Simulation summary

At the PBEsol level, an In_Au[0] center in monoclinic Au4In (space group No. 12) (30-atom cell, Au-rich) shows a defect formation enthalpy ΔHf of 0.4 eV.

According to r2SCAN+D3(BJ), a V_S[0] center in rhombohedral La3O3S (space group No. 148) (28-atom cell, from the pure elements) has a defect formation enthalpy ΔHf of 5.6 eV.

According to vdW-DF3-opt1, a F_i[0] center in monoclinic F5Pd (space group No. 15) (36-atom cell, Pd-rich) (remark: doubtful: it includes the strain energy of another functional's geometry) has a defect formation enthalpy ΔHf of 1.7 eV.

At the HSE06 level, a Ti_Ga[0] center in rhombohedral CGaTi2 (space group No. 166) (28-atom cell, from the pure elements) (remark: doubtful: it includes the strain energy of another functional's geometry) shows a defect formation enthalpy ΔHf of 1.9 eV.

At the r2SCAN+D3(BJ)-ATM+SOC level, a W_Ti[0] center (6-fold site) in rhombohedral C3Ti2W2 (space group No. 160) (28-atom cell, from the pure elements) shows a defect formation enthalpy ΔHf of 1.7 eV.

According to HSE06, a V_Sr[0] center in hexagonal Pt3Si2Sr (space group No. 194) (36-atom cell, from the pure elements) (remark: doubtful: it includes the strain energy of another functional's geometry) has a defect formation enthalpy ΔHf of 3.9 eV.

At the PBEsol level, a Ru_Zn[0] center in tetragonal Ni6RuZn (space group No. 123) (32-atom cell, from the pure elements) (remark: doubtful: the cells may be in different spin or electronic states, so their differences needn't come from the stated change) shows a defect formation enthalpy ΔHf of 1.4 eV.

At the PBEsol level, a H_i[0] center in trigonal AtO6RhSr (space group No. 149) (27-atom cell, from the pure elements) (remark: doubtful: the cell isn't fully relaxed) shows a defect formation enthalpy ΔHf of 2.2 eV.